Simulation summary

Crystal	Space group	Case	Functional	Result
orthorhombic SrTa2O6	Pbam	-	r²SCAN	total magnetic moment per atom 0.00 Bohr magnetons per atom
monoclinic Mn5Ga	C2/m	(010) facet	r²SCAN	surface energy 1.42 J/m²
MgHg4Te5	I-4m2	(100) surface, against: water	r²SCAN+rVV10	semi-local DFT ionization potential (IP) 5.11 eV; EA (semi-local DFT) 4.92 eV
Y11Al20VO48	F222	-	HSE	calculated smallest direct band-gap energy E_g,dir 4.18 eV
orthorhombic HoNiGa4	Cmcm	(010) facet, NM calculation	r²SCAN	surface energy 1.18 J/m²
NiSeO4	Cmcm	(112) surface	r²SCAN+U	E_vac − E_VBM 8.04 eV
rhombohedral Y4Cd3In	R-3m	-	r²SCAN+rVV10	formation enthalpy -0.47 eV per atom
monoclinic Ge2SiSe6	C2/c	-	r²SCAN+rVV10	rigidity modulus 17 GPa; Young's modulus of elasticity 42 GPa